Calculated properties

When Ir(acac)3 adsorbed on Ir(111) precovered with 15.5 Si per nm² (1.61 nm² cell, acac: acetylacetonate) is calculated with r²SCAN+rVV10//rev-vdW-DF2 (remark: the same calculation in rev-vdW-DF2 missed its lab check on clean surfaces), the adsorption energy (negative if bound) is -0.79 eV.
We ran ωB97M-V/C-PCM//B3LYP-D4 on the reaction of the F⁻ anion with Ge(SiH3)3–SiH3 (model compound for SiGe) that cleaves the Ge–Si linkage in water (3 further explicit waters, etchant at 1 mol/L, direct path with no adduct) (remark: this method missed its lab check; the change with temperature is unreliable; ωB97M-V's barriers for Ge and SiGe are far above those from measured etch rates) and found that its log10 of the Eyring rate per bond in s⁻¹ (80 °C, 1 mol/L of etchant) is -15.4.
We ran scalar-relativistic r²SCAN on a two-atom system of uncharged Mn and Te in free space (lowest electronic state found, spin-unrestricted) and found that its expectation value of S² (0.3 Å apart) is 0.75, its expectation value of S² (0.35 Å apart) is 1.76, its expectation value of S² (0.4 Å apart) is 3.76, its expectation value of S² (0.45 Å apart) is 3.77, its expectation value of S² (0.5 Å apart) is 3.76 and its expectation value of S² (0.6 Å apart) is 3.76.
We ran r²SCAN+rVV10 on HfCl4 adsorbed on a full inhibitor layer of benzaldehyde (bound by benzaldehyde → C7H5O* + ½ H2; 2.0 per nm²), less one molecule per cell, on clean (110) facet of W (1.48 nm² cell) and found that its shortest distance from the molecule's Cl to the surface's W is 2.55 Å, its shortest distance from the molecule's Hf to the surface's W is 2.70 Å, its height of the precursor's Hf above the undisturbed layer's top heavy atom is 0.1 Å and its net Bader charge of the adsorbed molecule is -0.76 e.
When the gas-phase reaction NbCl5(C2H4) → NbCl5 + C2H4 is calculated with r²SCAN-D4//PBE0-D3(BJ) (remark: not checked against measurements), the bond dissociation enthalpy at 298 K is 21.9 kJ/mol.
We ran r²SCAN+rVV10 on the reaction [C5H4N]* + Mo(PhEt)2 → [C5H4N]Mo(PhEt)* + PhEt (Mo(PhEt)2 = bis(ethylbenzene)molybdenum) at a full inhibitor layer of pyridine (bound by pyridine → C5H4N* + ½ H2; 4.5 per nm²) on bare TiN(100) surface (1.78 nm² cell) (remark: not checked against measurements; from a constrained structure, not a true saddle; its electronic state is in doubt) and found that its activation barrier (from the adsorbed state) is 6.10 eV.
We ran HSE06 ΔSCF on r²SCAN+rVV10 geometries on a Sb atom (bonded to 3 Br) of gaseous antimony tribromide (SbBr3) (isolated molecule) (remark: its lab check passed, but lacked some of these elements; its calibration, in a metal, may not carry over) and found that its core-level Sb 3d5/2 binding energy (from the vacuum level, calibrated to one measured line) is 537.33 eV.
When the point defect Ni_N in Ti2N (dititanium nitride) (P42/mnm, No. 136) is calculated with r2SCAN (remark: not checked against measurements), the solution energy (against bulk Ni and N2) is 6.26 eV.
When gaseous SnCl3(NiPr2) (name: trichloro(diisopropylamido)tin) is calculated with binary-encounter-Bethe (BEB) theory on Hartree-Fock orbitals with an ωB97M-V threshold (remark: not checked against measurements), the peak total electron-impact ionization cross section is 29.2 Å² and the electron energy at the peak of the ionization cross section is 74 eV.
When As_Si–C_i in Si (silicon) (charge 0, spin 1/2, about Cs symmetry, nucleus: Si with 1 C at 1.86 Å and 3 Si at 2.32 to 2.43 Å, 1.86 Å from the atom with the most spin) is calculated with r²SCAN on HSE06 geometries (remark: sensitive to the k-mesh; the isotropic part lacks core polarization), the isotropic ²⁹Si hyperfine coupling a is 32.6 MHz and the axial ²⁹Si hyperfine coupling b (A∥ = a + 2b) is -0.72 MHz.
When CH3C adsorbed on Rh(111) is calculated with rev-vdW-DF2 (remark: this method missed its lab check), the formation energy (against CH4(g) and H2(g)) is 0.84 eV.
When the gas-phase dissociation GaMe2Ph → GaMePh + CH3 is calculated with ωB97M-V//ωB97X-D3(BJ) (remark: not checked against measurements), the bond dissociation energy at 0 K is 3.30 eV.